Calculated properties

PtCuGaCd [No. 216] was studied in DFT-PBEsol, where its density of states within about 0.2 eV of the Fermi energy equals 0.297 states/eV per atom, its avg. Fermi velocity v$_F$ equals 10.94 10⁵ m/s, its C$_{11}$ equals 143.8 GPa, its C$_{12}$ equals 149.2 GPa and its C$_{44}$ equals 21.76 GPa.

Hf5Pb [Cmmm] was studied in r2SCAN+SOC, where its density of states within about 0.2 eV of the Fermi energy equals 0.767 states/eV per atom.

Within r2SCAN+D3(BJ), NbWS$_4$ [No. 10] is found to have a density of states within about 0.2 eV of the Fermi energy of 0.514 states/eV per atom.

ordered TiP$_{0.5}$Sb$_{0.5}$ [No. 194] (+2% uniaxial strain along [11-20]) was studied in AM05, where its density of states within about 0.2 eV of the Fermi energy equals 0.377 states/eV per atom.

Ba$_2$InBi$_5$ [No. 107] (-3.6% uniaxial strain along [110], other dimensions held) was studied in DFT-PBEsol, where its density of states within about 0.2 eV of the Fermi energy equals 0.565 states/eV per atom, its E$_{strain}$ equals 8.188 meV per atom and its uniaxial stress (tension positive) equals -2.365 GPa.

Within DFT-r2SCAN, CrFe5Pt [R3m] (remark: doubtful) is found to have a density of states within about 0.2 eV of the Fermi energy of 0.837 states/eV per atom, a spin polarization near the Fermi level of -32.49 % and a maximum atom-resolved spin moment of 3.107 Bohr magnetons.

Within DFT-HSE06, TiNb$_5$Ga$_2$C$_2$ [No. 38] (on the lattice of Zr5TiGa2C2) is found to have a density of states within about 0.2 eV of the Fermi energy of 0.338 states/eV per atom.

Within DFT-PBEsol, Hf$_3$W [No. 71] is found to have a density of states within about 0.2 eV of the Fermi energy of 0.993 states/eV per atom, an avg. Fermi velocity v$_F$ of 3.688 10⁵ m/s, a G$_H$ of 58.41 GPa, an isotropic Young's modulus in the Voigt–Reuss–Hill (VRH) scheme of 152.8 GPa, a Poisson's ratio (Voigt–Reuss–Hill average) of 0.308 and a polycrystalline longitudinal elastic wave velocity v$_l$ of 3.738 km s⁻¹.

Within v2-sregTM, Zr$_5$In$_3$ [No. 65] is found to have a density of states within about 0.2 eV of the Fermi energy of 0.913 states/eV per atom.

Ba3Ge2Si2 [Immm] (at 6 GPa) was studied in DFT-r2SCAN, where its density of states within about 0.2 eV of the Fermi energy equals 0.462 states/eV per atom.

Within LDA (VWN), Ta$_2$W$_3$Ru$_4$ [No. 164] is found to have a density of states within about 0.2 eV of the Fermi energy of 1.128 states/eV per atom.

ordered InP$_{0.2}$As$_{0.8}$ [No. 139] was studied in AM05, where its density of states within about 0.2 eV of the Fermi energy equals 0.531 states/eV per atom.

CaPtGa$_6$ [No. 123] (+1% biaxial strain in the (001) plane, other dimensions held) was studied in DFT-r2SCAN, where its density of states within about 0.2 eV of the Fermi energy equals 0.261 states/eV per atom.

Ta2CoB2 [Immm] was studied in LAK, where its density of states within about 0.2 eV of the Fermi energy equals 0.500 states/eV per atom.

Within DFT-HSE06, Ta$_4$IrCu$_3$ [No. 47] (+1.5% uniaxial strain along [010]) is found to have a density of states within about 0.2 eV of the Fermi energy of 0.620 states/eV per atom, an E$_{strain}$ of 0.859 meV per atom and a uniaxial stress (tension positive) of 1.373 GPa.

AuSi [No. 194] was studied in optB88-vdW, where its density of states within about 0.2 eV of the Fermi energy equals 0.374 states/eV per atom, its avg. Fermi velocity v$_F$ equals 8.985 10⁵ m/s, its G$_H$ equals 15.12 GPa, its isotropic Young's modulus in the Voigt–Reuss–Hill (VRH) scheme equals 43.17 GPa, its C$_{11}$ equals 125.5 GPa and its C$_{12}$ equals 88.69 GPa.